DFT results

Mn3Fe2Pt3Ni4 in Pm, monoclinic; PET-OMat-S (machine-learned potential) (remark: not the ground state); enthalpy of formation -0.15 eV per atom